First-principles data

Compound	Symmetry	Functional	Result
SbPO$_2$F$_6$	P$\bar{1}$	r2SCAN+D4	computed minimum direct band gap 5.66 eV
Tl$_4$CsCl$_5$	R$\bar{3}$m	DFT-HSE06	computed minimum direct band gap 3.57 eV
La₂Au₂ZnSn	Pmc2₁, #26	DFT-r2SCAN	formation energy per atom -0.83 eV/atom
Mo$_3$Sn$_2$O$_8$	Cm	DFT-HSE06	computed bandgap energy 2.00 eV